Calculated properties

- BaYCuFeO5 (P4mm): r2SCAN+U Fe c-axis RMS displacement at 298 K 0.068 angstrom, root mean square atomic displacement (Fe, ⊥ c, 298 K) 0.064 angstrom, O c-axis RMS displacement at 298 K 0.097 angstrom, root mean square atomic displacement (O, ⊥ c, 298 K) 0.079 angstrom